[HSE06-D3(BJ)//r2SCAN+rVV10] amorphous SiO2 with 4.1 OH per nm², MoCl5 adsorbed on a full inhibitor layer of (dimethylamino)dimethyl(octyl)silane (bound by SiMe2(nOct)(NMe2) + H* → SiC10H23* + C2H7N; 2.8 per nm²), 1.45 nm² cell (remark: not checked against measurements; one patch of a glass that a learned potential made; the slab has a lower form): adsorption energy for molecular (undissociated) adsorption, negative if favorable = -0.98 eV